{"formula": "Ba2ZrSnO6", "sg": "P4/mmm", "case": "+1.2% biaxial strain in the (001) plane", "xc": "LDA", "remark": "doubtful", "direction-averaged hole mass mh (harmonic mean) [m₀]": 1.305}
{"formula": "Sn2ScTaO6", "sg": "Fm-3m", "xc": "r²SCAN", "direction-averaged hole mass mh (harmonic mean) [m₀]": 0.411}
{"formula": "YSc2GaN4", "sg": "I4/mmm", "xc": "r2SCAN+D3(BJ)", "direction-averaged hole mass mh (harmonic mean) [m₀]": 0.428, "isotropic shear modulus μ (Hill approximation) [GPa]": 130.3, "VRH-averaged elastic modulus E [GPa]": 321.4, "elastic constant C11 [GPa]": 341.3, "elastic constant C12 [GPa]": 91.70}
{"formula": "PbZnS2", "sg": "P-6m2", "xc": "LDA", "direction-averaged hole mass mh (harmonic mean) [m₀]": 1.133}